First-principles data

VSe2, neutral vacancy on the Se sublattice (v_Se) in a sheet, 36-atom simulation cell, V-rich chemical potentials by PET-OMat-S (machine-learned potential) → formation energy 0.7 eV
Ti2AgAl3 in P3m1, no. 156, neutral Ti antisite on the Ag site (TiAg), 24 atoms per supercell, pure elements as reference by PBEsol → formation energy -0.1 eV
Y3RhGa3Sn2 in P-62m, (10-10) surface, 12.4 Å film by r2SCAN+SOC → work function 3.4 eV
HgGa4As4S in R3m by HLE17 → hole mass (harmonic mean over directions) 0.086 m_e